Simulation summary

Br2Se2U (space group P-1, triclinic) by r²SCAN+rVV10 -> formation energy -1.31 eV atom⁻¹
Pd5TlP (space group P4/mmm) by r²SCAN -> formation energy -0.45 eV atom⁻¹
Rb4As3 (space group Cmcm) by r²SCAN+rVV10 -> formation energy -0.55 eV atom⁻¹
Cu3Al (space group Pmmn) by r²SCAN -> formation energy -0.20 eV atom⁻¹ [measured: Cu3Al (phase not stated): formation enthalpy -0.182 eV/atom (298 K)]
ordered Mg0.8Cd0.2Te (space group I-4, tetragonal) by r²SCAN+rVV10 -> formation energy -0.93 eV atom⁻¹
Ni5SnZn2 (space group Cmmm, orthorhombic) by r²SCAN -> formation energy -0.14 eV atom⁻¹
Ba2Ti2O5 (space group P4/mmm) by r²SCAN -> formation energy -3.14 eV atom⁻¹
CCoTb (space group P4_2/mmc, tetragonal) by r²SCAN -> formation energy -0.38 eV atom⁻¹
CaO6PbTi2 (space group Pmc2_1, orthorhombic) by HSE -> formation energy -2.80 eV atom⁻¹
NiCrO4·H2O (space group C2/c) by r²SCAN+U -> formation energy -1.41 eV atom⁻¹
ClFeN3O3 (space group P6_3mc, hexagonal) by r²SCAN+U+rVV10 -> formation energy -0.14 eV atom⁻¹
CdMg2Se3 (space group Cmc2_1, orthorhombic) by r²SCAN+rVV10 -> formation energy -1.21 eV atom⁻¹
gallium(III) telluride (space group Cc, monoclinic) by r²SCAN -> formation energy -0.40 eV atom⁻¹ [measured: Ga2Te3 (F-43m): formation enthalpy -0.4125 eV/atom (298 K, calorimetry)]
Cu2MgSeSiTe3 (space group Cm, monoclinic) by r²SCAN+rVV10 -> formation energy -0.38 eV atom⁻¹
tellurium trioxide (space group R-3c, rhombohedral) by r²SCAN+rVV10 -> formation energy -1.04 eV atom⁻¹ [measured: formation enthalpy -352 kJ/mol, or -0.911 eV/atom]
bismuth triazide (space group P-1, triclinic) by r²SCANh -> formation energy 0.63 eV atom⁻¹
In2PbSe2Te2 (space group Cccm, orthorhombic) by r²SCAN+rVV10 -> formation energy -0.53 eV atom⁻¹
Pd4Se (space group P-42_1c, tetragonal) by r²SCAN+rVV10 -> formation energy -0.18 eV atom⁻¹
Bi2O5S (space group P1, triclinic) by r²SCANh -> formation energy -1.28 eV atom⁻¹
Ir7Pt (space group R-3m, rhombohedral) by r²SCAN+rVV10 -> formation energy 0.02 eV atom⁻¹
AgAlSnTe4 (space group I-4, tetragonal) by HSE -> formation energy -0.37 eV atom⁻¹
Co2NiV (space group R-3m, rhombohedral) by r²SCAN -> formation energy -0.11 eV atom⁻¹
CuGaO5PrSr (space group Cc, monoclinic) by r²SCAN -> formation energy -2.48 eV atom⁻¹
Cu3Nb7O19 (space group P63/m) by r²SCAN+rVV10 -> formation energy -2.53 eV atom⁻¹